Computed values

| Crystal | Space group | System | Method | Remark | Result |
|---|---|---|---|---|---|
| zinc-blende SiGe | F-43m | Ag on Si's site, an ordered alloy, charge 0, spin 1/2, about Cs symmetry, nucleus: Ag with 4 Ge at 2.47 to 2.54 Å, part of the defect, 2.53 Å from the atom with the most spin | HSE06 | transition-metal guests' couplings missed their lab check; not the lowest state that a search found; not HSE06's ground state; may be spin-contaminated; sensitive to the k-mesh; rough, as it's sensitive to the k-mesh | axial ¹⁰⁷Ag hyperfine coupling b (A∥ = a + 2b) 26.5 MHz |
| the aqueous cleavage of the Si-O bond of Si(OSiH3)2(OCH3)-OSiH3 (a cluster model of SiO2) by H3PO4 | - | 3 further explicit waters, etchant at 1 mol/L, associative path | ωB97M-V/C-PCM//B3LYP-D4 | this method missed its lab check; the change with temperature is unreliable; a lower path may exist | log10 of the Eyring rate per bond in s⁻¹ (80 °C, 1 mol/L of etchant) -0.2; log10 of the Eyring rate per bond in s⁻¹ (160 °C, 1 mol/L of etchant) 0.2 |
| hexagonal La2O3 | P-3m1 | Al on La's site next to interstitial H, charge -1 | r2SCAN | such values missed their lab check | initial-state O 1s binding-energy shift from the perfect crystal (one atom 3.7 Å from the defect's centre) -0.41 eV; initial-state O 1s binding-energy shift from the perfect crystal (one atom 4.0 Å from the defect's centre) -0.14 eV; initial-state O 1s binding-energy shift from the perfect crystal (mean over 2 atoms 4.1 Å from the defect's centre) -0.11 eV; initial-state O 1s binding-energy shift from the perfect crystal (one atom 4.9 Å from the defect's centre) -0.04 eV; initial-state O 1s binding-energy shift from the perfect crystal (one atom 5.4 Å from the defect's centre) -0.15 eV; initial-state O 1s binding-energy shift from the perfect crystal (one atom 5.5 Å from the defect's centre) -0.37 eV |
| antipolar orthorhombic Pbca Hf0.75Zr0.25O2 with a barium cation fraction of 6.25% and a compensating oxygen-vacancy concentration of 3.12% of O sites | - | fully relaxed, single Hf23Zr7Ba2O62 SQS | HSE06 on r2SCAN+rVV10 geometries | not checked against measurements | highest filled level relative to the polar Pca21 phase's (aligned at the anions) -0.12 eV; lowest empty level relative to the polar Pca21 phase's (aligned at the anions) 0.22 eV |
| gaseous CoF2(OH) | - | name: difluoro(hydroxo)cobalt | G0W0@ωB97X-D3(BJ)//ωB97X-D3(BJ) | not checked against measurements | binding energy of occupied level 13 (counted from the highest, with levels of like energy grouped) 16.2 eV; binding energy of occupied level 14 (counted from the highest, with levels of like energy grouped) 16.4 eV; binding energy of occupied level 15 (counted from the highest, with levels of like energy grouped) 17.6 eV; binding energy of occupied level 16 (counted from the highest, with levels of like energy grouped) 18.1 eV; binding energy of occupied level 17 (counted from the highest, with levels of like energy grouped) 18.1 eV; binding energy of occupied level 18 (counted from the highest, with levels of like energy grouped) 18.5 eV |
| Al3Zr (zirconium trialuminide) | I4/mmm, #139 | N atoms randomly occupying interstitial sites, D023 phase, concentration of 5.8 per 100 lattice sites | PBEsol | the interstitials may not be on their most stable site | density of states at the Fermi level 0.27 states/(eV atom) |
| a-InZnO (In:Zn = 5:1) | - | Zn atom (neighbours O at 1.96, 2.05, 2.12 and 2.30 Å; H at 1.74 Å; nearest metal Zn at 2.82 Å; 1.74 Å from the defect) at an O vacancy holding one H (charge +1; as H on metal; the missing O was bonded to 2 In and 1 Zn; nearest metals Zn at 1.9 Å, In at 2.2 Å, In at 2.5 Å, Zn at 3.2 Å and In at 3.2 Å) | r2SCAN | not checked against measurements; a learned potential made the glass; without the cell's charged background, about 0.2 eV higher per unit of positive charge; with the core hole its sign may differ | initial-state Zn 1s binding-energy shift (relative to its element's mean in the defect-free film) 0.69 eV; initial-state Zn 1s binding-energy shift (relative to the same atom without the defect) 0.85 eV |
| Si(100)-2×1 with the dangling bond of every dimer atom saturated by one Cl | - | etch step (*Si)2(*SiCl)SiCl + HCl(g) → (*Si)(*SiCl)SiCl2 + *SiH (HCl breaking the Si-Si back bond; doped with As; As in place of a subsurface Si, two bonds from the site), computational cell spanning 1.18 nm² in the surface plane | r2SCAN+rVV10 | this method missed its lab check on barriers; a lower path may exist; a state is metallic, and so sensitive to the k-mesh; for very heavy doping, and the dopant's effect is uncertain by about 0.1 eV; other bonds change too | activation barrier (from the adsorbed state) 1.65 eV; transition-state energy (relative to the separated reactants) 1.48 eV; reverse barrier (from an intermediate) 1.06 eV; overall barrier (largest rise from any state to a later one) 1.65 eV |
| monoclinic HfO2 | P21/c | N on O's site next to Sc on Hf's site, in its lowest form at each charge | r2SCAN | the pair may not be bound; not checked against measurements | relaxation volume (charge -2, Fermi level at the valence band top) 5.5 Å³; relaxation volume (charge -2, Fermi level at the conduction band bottom) 3.8 Å³; slope of the formation energy with tensile biaxial strain in the (001) plane (charge -2, Fermi level at the valence band top) -95 meV/%; slope of the formation energy with tensile strain under uniaxial stress along [100] (charge -2, Fermi level at the valence band top) -110 meV/% |
| γ-InSe in space group R3m with As on 2% of its Se sites, N(As) = 3.4×10²⁰ cm⁻³ | - | bulk vdW solid, neutral dopant array, 3-fold In-coordinated site in the lower half of the layer (z), undoped-host lattice parameters from r2SCAN+rVV10, site point group 3m, SOC off | TASK on r2SCAN+rVV10 geometries | not checked against measurements; another form is close in energy, and other methods may prefer it | Fermi level below the valence band edge (undoped host with as many holes in rigid bands) 0.248 eV; density of states at the Fermi level (undoped host with as many holes in rigid bands) 2.3e+21 per eV per cm³ |
| reaction Ru(C6H6)(chd)* → Ru(cyclo[CCHCHCHCHCH])(chd)* + H* on Al-terminated RuAl(100) precovered with 1.2 chd per nm² | - | 1.61 nm² cell, chd: 1,3-cyclohexadiene | RPBE//rev-vdW-DF2 | the barrier may be too low, as DFT didn't follow the whole path; any barrier to entering the layer is left out | energy of the transition state relative to the gas-phase reactant 1.66 eV |
| the first intermediate in the aqueous cleavage of the Ge-N bond of GeF3-NHGe(OH)3 (a cluster model of the oxidised surface of a nitride of Ge) by HCl | - | 3 further explicit waters, etchant at 1 mol/L, its parts already together, associative path; at this point: adduct | ωB97M-V/SMD//B3LYP-D4 | - | Ge-N Wiberg bond order (bond to the leaving group) 0.78; intrinsic atomic orbital charge on the central Ge 1.65 e; intrinsic atomic orbital charge on the leaving N -1.07 e; Ge-Cl Wiberg bond order (new bond) 0.83 |
| amorphous Ga-Zn oxide (Ga:Zn = 1:1) | - | O atom (bonded to 1 Ga and 3 Zn; to 1 Ga and 2 Zn without the defect; 3.79 Å from the defect) at an O vacancy (charge 0; the missing O was bonded to 2 Ga and 1 Zn; nearest metals Ga at 1.7 Å, Zn at 1.9 Å, Ga at 2.9 Å, Ga at 3.0 Å and Ga at 3.6 Å) | HSE06 on r2SCAN geometries | such values missed their lab check; a learned potential made the glass; includes a lasting rearrangement of the glass | quadrupole coupling C_Q of ¹⁷O 2.79 MHz |
| GaAs (gallium arsenide) | - | sulfur–hydrogen complex (S_As–H_i), total magnetic moment 0 μB for q = +2 and 1 μB for q = +1, metastable configuration at q = +2 | r2SCAN | one charge is never the lowest (negative U); the pair isn't bound at some charges; the carrier changes its orbital on the way; from an extrapolated curve; such barriers missed their lab check, and real ones can be far lower | classical capture barrier from the configuration-coordinate curves (electron capture at charge +2) 0.01 eV |
| bare θ-TaN(0001), ending in Ta | - | surface Ta atom (bonded to H and 3 N, and to Si of the adsorbate; level with the adsorbate-free surface's top heavy atom) beside reacted SiMe3(NMe2) (split into C4H12NSi (on Ta), CH2 (on Ta) and H (on Ta)), θ = 1.12 nm⁻² | r2SCAN+rVV10 | the surface is metastable, as it has a lower form; other products may be lower | bond length Ta-H 1.99 Å; shortest bond length Ta-N 2.22 Å; longest bond length Ta-N 2.23 Å; bond length Ta-Si (to the adsorbate) 2.69 Å |
| a-InGaO (In:Ga = 2:1) | - | Ga atom (bonded to 6 O; 3.48 Å from the defect) at an O vacancy holding one H (charge -1; as H on metal; the missing O was bonded to 2 In and 1 Ga; nearest metals Ga at 1.9 Å, In at 2.1 Å, In at 2.3 Å, In at 3.2 Å and Ga at 3.3 Å) | r2SCAN | such values missed their lab check; a learned potential made the glass; metals trap two of the electrons, and in HSE06 such forms are almost never as stable as charge +1 | quadrupole coupling C_Q of ⁷¹Ga 26.8 MHz; field-gradient asymmetry η 0.54 |